Simulation summary

- ScHf₂Zr₃N₆ (space group C2/m), (010) slab, 9.6 Å thin film: r2SCAN work function 2.85 eV
- Mo₂STe₃ (space group P6̄m2): r2SCAN+rVV10 lattice constant a 3.441 Å, lattice constant c 27.51 Å
- wurtzite-derived Mg₂SbN₃, (110) slab, 5.1 Å thin film: HSE06 computed smallest direct gap 1.932 eV
- Ta₂WCu (space group P4/mmm): HSE03 density of states within about 0.2 eV of the Fermi level 0.759 states/eV per atom, mean Fermi velocity 3.341 10⁵ m/s
- Ta₂W₆NbMo (space group Amm2): r2SCAN density 16.76 g/cm³, mean distance to the nearest neighbour 2.748 Å, lattice constant a 3.196 Å, lattice constant b 4.530 Å, lattice constant c 22.64 Å, mean distance from Mo to its 8 nearest neighbours 2.762 Å
- NiTl₂OsO₆ (space group Fm3̄m), neutral O vacancy defect, 40-atom host supercell: r2SCAN (remark: not the ground state) mean outward shift of the defect site's first shell of neighbours 0.127 Å, largest shift of a host atom 0.187 Å
- Mg₂HgS₃ (space group Fdd2), (010) slab, 12.1 Å thin film: SCAN+rVV10 (remark: doubtful: it includes the strain energy of another functional's geometry) surface energy 0.55 J/m2
- Fe3Ir (space group Pmmn), (100) surface, 4.0 Å film: PBEsol+SOC density of states within about 0.2 eV of the Fermi level 1.697 states/eV per atom, largest spin moment on one atom 2.473 μB, largest orbital moment on one atom, in size 0.129 μB
- Co₃Al₄ (space group R3m), (112̄0) slab, 6.8 Å thin film: r2SCAN density of states within about 0.2 eV of the Fermi level 0.502 states/eV per atom, spin polarisation near the Fermi level -27.72 %, largest spin moment on one atom 1.872 μB
- Sc₂Mo₂Cr₇Co (space group P2₁), middle dopant pair: PBEsol density of states within about 0.4 eV of the Fermi level 1.057 states/eV per atom, interaction energy of the pair (negative for attraction) -0.146 eV
- Ga₂GeSe (space group I4̄2d): AM05 volume 23.8 Å³/atom
- TiSi2-type RuAl₂, (010) slab, 12.0 Å thin film: r2SCAN+rVV10 work function 4.92 eV
- CdSnBi₂ (space group I4̄2d), (110) slab, 4.7 Å thin film: HSE06 computed smallest direct gap 0.961 eV
- Mo₃SnS₆Se₂ (space group P3m1), Al replacing Sn, substitution level 1/4: BEEF-vdW density of states within about 0.4 eV of the Fermi level 0.107 states/eV per atom
- Pb₅SnS₅Se (space group Pm), neutral Se on the S site (site 5 of 5), 24-atom simulation cell, with respect to the elemental phases: r2SCAN formation energy 0.06 eV
- Mo3WO12 (space group Cm): rev-vdW-DF2 volume 12.7 Å³/atom